DFT-HSE06 gives the (10-11) surface of Zr3Y4O12 [#148] (9.6 Å film) an ionisation energy of 6.30 eV.
PBEsol+DMFT gives the (110) surface of RhCo3 [P4/mmm] (5.4 Å film) a maximum long-time d-shell magnetic moment in the paramagnetic phase of 1.360 μB, a largest equal-time local magnetic moment of any d shell of 1.814 μB and a quasiparticle mass enhancement 1/Z of 3.247.
SOGGA predicts that the (101) surface of Sn4Ag [#125] (8.8 Å film) has a vacuum work function of 4.07 eV.
HISS predicts that the (001) surface of AgCs2Cl [#63] (4.9 Å film) has a calculated Eg of 0.76 eV.
TM gives a neutral Pd antisite on the In site in In2Pd9Y [#123] (24-atom cell, from the pure elements) (remark: doubtful: it includes the strain energy of another functional's geometry) a ΔEf of 2.15 eV.
r2SCAN+D3(BJ) gives TaHf2S4TeSe [Cm] a heat of formation of -1.30 eV/atom.
DFT-r2SCAN predicts that Au4TiMg [#65] has a heat of formation of -0.52 eV/atom.
DFT-HSE06 gives the (110) surface of Cd2MgSe3 [#12] (11.2 Å film) a surface energy γ of 0.39 J/m^2.
DFT-PBEsol gives the (110) surface of SrFeO2Cl [C2/m] (10.8 Å film) (remark: not the ground state) a largest on-site spin moment of 3.561 μB.
rev-vdW-DF2 predicts that a neutral vacancy on the Ca sublattice in Al3Pt4MgCa2 [#115] (40-atom cell, from the pure elements) (remark: doubtful: it includes the strain energy of another functional's geometry) has a ΔEf of 3.18 eV.
DFT-r2SCAN predicts that the (100) surface of FrRb4H5 [Immm] (8.5 Å film) has a surface energy γ of 0.25 J/m^2.
MACE-MPA-0 (machine-learned potential) gives the (100) surface of In3Zn2 [#127] (14.4 Å film) a surface energy γ of 0.45 J/m^2.